TaSi2 in P6_222, #180, vacancy-assisted Na migration, on Si's site, paired with a vacancy of Si | RPBE on r²SCAN geometries (remark: not checked against measurements) | impurity–vacancy binding energy (positive if attractive): 0.50 eV
Ta2C in P-3m1, #164, vacancy-assisted Si migration, on Ta's site, paired with a vacancy of Ta | optB86b-vdW on r²SCAN geometries (remark: not checked against measurements) | impurity–vacancy binding energy (positive if attractive): 0.98 eV
TiAlN2 in I4_1/amd, #141, vacancy-assisted diffusion of substitutional Cu on N sites, an ordered alloy | DFT-r2SCAN (remark: not checked against measurements) | impurity–vacancy binding energy (positive if attractive): 1.01 eV
CoSi2 in Fm-3m, #225, vacancy-assisted Ag migration, on Co's site, paired with a vacancy of Co | DFT-r2SCAN (remark: not checked against measurements) | impurity–vacancy binding energy (positive if attractive): -0.02 eV